Computed values

a-InGaZnO (In:Ga:Zn = 2:1:2), In atom (bonded to 6 O; 2.87 Å from the defect) at interstitial H (charge +1; as a hydroxyl; nearest metals In at 2.5 Å, Ga at 2.7 Å, In at 2.7 Å, In at 2.9 Å and Ga at 2.9 Å) | HSE06 on r²SCAN geometries (remark: such values missed their lab check, which had only other elements; a learned potential made the glass) | quadrupole coupling C_Q of ¹¹⁵In: -197 MHz